Calculated properties

| crystal | symmetry | system | functional | result |
|---|---|---|---|---|
| monoclinic HfZr$_{2}$TiO$_{8}$ | Pm | +1.5% biaxial strain parallel to (001) | PBEsol | first-shell Ti bond distance (max.) 2.036 Å; strain along the (001) plane normal -2.384 % |
| Hf2ZrTiO8 | C222 | - | PBEsol | first-shell Ti bond distance (max.) 2.028 Å |
| monoclinic HfNb$_{2}$TiC$_{4}$ | C2/m | -0.5% biaxial strain parallel to (100) | r2SCAN | first-shell Ti bond distance (max.) 2.221 Å; strain along the (100) plane normal 0.299 % |
| TiO2(B) | C2/m | -1% biaxial strain in the (001) plane | PBEsol | first-shell Ti bond distance (max.) 2.134 Å; strain along the (001) plane normal 0.822 % |
| HfTiO4 | C2/m | +0.8% biaxial strain in the (001) plane | PBEsol | first-shell Ti bond distance (max.) 1.994 Å; strain along the (001) plane normal -0.744 % |
| orthorhombic TiZrGe | Cmcm | -2.4% biaxial strain parallel to (001) | PBEsol | first-shell Ti bond distance (max.) 3.322 Å; strain along the (001) plane normal 1.718 % |
| HfTi3O8 | C222 | +1.2% uniaxial strain along [010] | LDA | first-shell Ti bond distance (max.) 2.046 Å; ⟨ε$_{⊥}$⟩ -0.351 % |
| TiNbCN | Cm | +1.5% biaxial strain in the (001) plane | r2SCAN | first-shell Ti bond distance (max.) 2.241 Å; strain along the (001) plane normal -0.946 % |
| monoclinic TiPdNi$_{2}$Si$_{4}$ | Pm | -1% biaxial strain parallel to (001) | LDA | first-shell Ti bond distance (max.) 2.924 Å; strain along the (001) plane normal 1.234 % |
| orthorhombic Sn$_{2}$ZrTiO$_{6}$ | Pmm2 | +2% strain applied along the [001] axis | PBE | first-shell Ti bond distance (max.) 1.715 Å; ⟨ε$_{⊥}$⟩ -0.428 % |
| orthorhombic TiWO$_{5}$ | Pmm2 | +0.8% strain applied along the [010] axis | r2SCAN | first-shell Ti bond distance (max.) 1.808 Å; ⟨ε$_{⊥}$⟩ -0.180 % |
| Ti8Si5Ge3 | C2/m | -3% biaxial strain in the (100) plane | PBE | first-shell Ti bond distance (max.) 3.187 Å; strain along the (100) plane normal 4.002 % |
| triclinic TiGeSi$_{2}$N$_{4}$O$_{2}$ | P1 | - | PBEsol | first-shell Ti bond distance (max.) 1.919 Å |
| double perovskite MgLa$_{2}$TiO$_{6}$ | - | -1.5% biaxial strain parallel to (001) | PBE | first-shell Ti bond distance (max.) 1.991 Å; strain along the (001) plane normal 1.256 % |
| monoclinic Ta$_{5}$TiC$_{6}$ | C2/m | +2.4% biaxial strain parallel to (001) | PBEsol | first-shell Ti bond distance (max.) 2.254 Å; strain along the (001) plane normal -1.524 % |
| ZrTiO4 | Cmmm | - | PBE | first-shell Ti bond distance (max.) 2.011 Å |
| monoclinic Na$_{2}$NiTiO$_{4}$ | P2/m | +1.5% biaxial strain parallel to (100) | PBE | first-shell Ti bond distance (max.) 2.045 Å; strain along the (100) plane normal -1.096 % |
| HfZrTi2O8 | Cm | -2% uniaxial strain along [010] | r2SCAN | first-shell Ti bond distance (max.) 2.045 Å; ⟨ε$_{⊥}$⟩ 0.519 % |
| monoclinic Ti$_{3}$CuAl$_{2}$ | P2/m | -1% biaxial strain parallel to (001) | PBE | first-shell Ti bond distance (max.) 2.832 Å; strain along the (001) plane normal 0.680 % |
| WTiO4 | Cmmm | -0.75% biaxial strain in the (001) plane | PBEsol | first-shell Ti bond distance (max.) 1.981 Å; strain along the (001) plane normal 0.706 % |
| orthorhombic TiTa | Cmmm | +2% biaxial strain parallel to (001) | PBEsol | first-shell Ti bond distance (max.) 2.863 Å; strain along the (001) plane normal -2.604 % |
| monoclinic TiNb$_{2}$TaC$_{4}$ | P2/m | -1.2% biaxial strain parallel to (100) | PBE | first-shell Ti bond distance (max.) 2.193 Å; strain along the (100) plane normal 0.825 % |
| TiTaAl6 | C2/m | -1% biaxial strain in the (001) plane | PBEsol | first-shell Ti bond distance (max.) 2.871 Å; strain along the (001) plane normal 0.610 % |
| orthorhombic MgHfTiO$_{5}$ | Amm2 | -1% biaxial strain parallel to (100) | PBEsol | first-shell Ti bond distance (max.) 2.153 Å; strain along the (100) plane normal 0.738 % |